| Formula | Symmetry | Case | Functional | Remark | E_form [eV] |
|---|---|---|---|---|---|
| KNaSb2O6 | R3 | neutral K interstitial, 30-atom cell, from the pure elements | PBE+D3(BJ) | doubtful: it includes the strain energy of another functional's geometry | -0.92 |
| V₂Si₃C₅ | P3m1 | neutral carbon-on-silicon antisite (C_Si) (site 3 of 3), 40-atom cell, μi = μi(pure element) | DFT-LDA | doubtful: it includes the strain energy of another functional's geometry | 4.35 |
| LaAgSb₂ | P4/nmm | neutral vacancy on the silver sublattice (VAg), 32-atom cell, μi = μi(pure element) | PET-OMAD-S (machine-learned potential) | - | 0.76 |
| ordered Mg₀.₂Hg₀.₂Zn₀.₆S | Cm | neutral vacancy on the zinc sublattice (VZn) (site 1 of 3), 30-atom cell, μi = μi(pure element) | SCAN | doubtful: it includes the strain energy of another functional's geometry | 4.34 |
| wurtzite zinc(II) oxide | P6₃mc | neutral vacancy on the zinc sublattice (VZn), 36-atom host supercell, O-rich regime | DFT (PBEsol) | - | 2.47 |
| SnO (stannous oxide) | Pmn2₁ | neutral interstitial hydrogen (Hᵢ), +2.4% biaxial (010) strain, 32-atom supercell, Sn-rich conditions | MACE-MPA-0 (machine-learned potential) | doubtful: it includes the strain energy of another functional's geometry | 0.28 |
| MnCoNi6 | P4/mmm | neutral N interstitial, 32-atom cell, from the pure elements | MACE-MPA-0 (machine-learned potential) | - | 0.38 |
| ordered PbSe₀.₅Te₀.₅ | R-3m | neutral vacancy on the lead sublattice (VPb), 28-atom cell, μi = μi(pure element) | MACE-MPA-0 (machine-learned potential) | - | 1.53 |
| Ga2Al2P3As | Amm2 | neutral P-on-As antisite, 32-atom cell, from the pure elements | rSCAN | doubtful: it includes the strain energy of another functional's geometry | -0.26 |
| Zn3InAlO6 | R3m | neutral O vacancy (site 6 of 6), 33-atom cell, from the pure elements | MACE-MPA-0+D3(BJ) (machine-learned potential) | - | 4.77 |
| CaCdO₂ | P4/mmm | neutral cadmium-on-calcium antisite (CdCa), 32-atom cell, μi = μi(pure element) | DFT-LDA | doubtful: it includes the strain energy of another functional's geometry | 4.30 |
| pyrite-type OsS2 | Pa-3 | neutral Os-on-S antisite, 24-atom cell, S-rich | MACE-MPA-0 (machine-learned potential) | - | 4.84 |
| tetragonal BTO | - | neutral vacancy on the titanium sublattice (VTi), 30-atom cell, μi = μi(pure element) | DFT (PBE) | - | 13.82 |
| GaTiTaO₆ | P4₂nm | neutral vacancy on the oxygen sublattice (VO) (site 2 of 3), 36-atom cell, μi = μi(pure element) | DFT (PBE) | - | 4.70 |
| Tl₃Cl₂I | P-6m2 | neutral vacancy on the thallium sublattice (VTl) (7-fold site), 24-atom cell, μi = μi(pure element) | MACE-MPA-0 (machine-learned potential) | - | 1.58 |
| SrAu₅ | P6/mmm | neutral vacancy on the gold sublattice (VAu) (8-fold site), 36-atom host supercell, Au-rich regime | SevenNet-0 (machine-learned potential) | - | 0.52 |
| WGeSi | P4/nmm | neutral interstitial oxygen (Oᵢ), 24-atom cell, μi = μi(pure element) | r2SCAN meta-GGA | doubtful: it includes the strain energy of another functional's geometry | 4.86 |
| Ge3Sn2SiN8 | Pm | neutral H interstitial, 28-atom cell, from the pure elements | DFT (PBE) | doubtful: it includes the strain energy of another functional's geometry | 0.82 |
| Si6GeC5 | P31m | neutral C-on-Si antisite (site 1 of 3), 36-atom cell, from the pure elements | DFT (PBE) | - | 3.73 |
| ordered Sn₀.₅Ge₀.₂₅Si₀.₂₅O₂ | Cmm2 | neutral vacancy on the oxygen sublattice (VO) (site 2 of 4), 24-atom cell, μi = μi(pure element) | DFT (PBEsol) | - | 4.25 |
| Mg₂ZnO₃ | P-3m1 | neutral vacancy on the oxygen sublattice (VO) (site 3 of 4), 48-atom cell, μi = μi(pure element) | PBE+D3 | doubtful: it includes the strain energy of another functional's geometry | 7.23 |
| PbGe₂SeTe₂ | P3m1 | neutral selenium-on-tellurium antisite (SeTe) (6-fold site), 24-atom cell, μi = μi(pure element) | rev-vdW-DF2 | - | -0.21 |
| BaAgBi | P6₃/mmc | neutral vacancy on the barium sublattice (VBa), 24-atom cell, μi = μi(pure element) | DFT (PBE) | doubtful: it includes the strain energy of another functional's geometry | 3.50 |
| Mo4S2Se3Te3 | P3m1 | neutral S vacancy (site 2 of 2), 36-atom cell, from the pure elements | rev-vdW-DF2 | - | 3.57 |
| Rh₂Ni₃Al₁₀ | P4/mmm | neutral nickel-on-rhodium antisite (NiRh), 30-atom cell, μi = μi(pure element) | DFT (PBE) | doubtful: it includes the strain energy of another functional's geometry | 0.74 |
| cuprite copper(I) oxide | - | neutral vacancy on the copper sublattice (VCu), 24-atom host supercell, O-rich regime | r2SCAN meta-GGA | - | -0.05 |
| wurtzite aluminum nitride | P6₃mc | neutral aluminum interstitial (Alᵢ), 48-atom host supercell, Al-rich regime | DFT-LDA | doubtful: it includes the strain energy of another functional's geometry | 8.60 |
| ordered SnS₁.₂₅Se₀.₇₅ | P3m1 | neutral tin-on-selenium antisite (SnSe) (site 3 of 3), 36-atom cell, μi = μi(pure element) | PBE+D3(BJ) | - | 0.90 |
| ordered WS₀.₅Se₁.₅ | P3m1 | neutral vacancy on the tungsten sublattice (VW) (next to 6 Se), 24-atom cell, μi = μi(pure element) | rVV10 | - | 4.09 |
| TiMoC | P3m1 | neutral Ti-on-Mo antisite, 27-atom cell, from the pure elements | r2SCAN meta-GGA | doubtful: it includes the strain energy of another functional's geometry | -0.71 |
| ordered In₀.₅Ga₀.₅P₀.₂₅As₀.₇₅ | Pmm2 | neutral vacancy on the arsenic sublattice (VAs) (site 1 of 3), 32-atom cell, μi = μi(pure element) | DFT (PBE) | - | 2.49 |
| trigonal magnesium antimonide | - | neutral vacancy on the antimony sublattice (VSb), 45-atom host supercell, Sb-rich regime | DFT-LDA | doubtful: it includes the strain energy of another functional's geometry | 2.39 |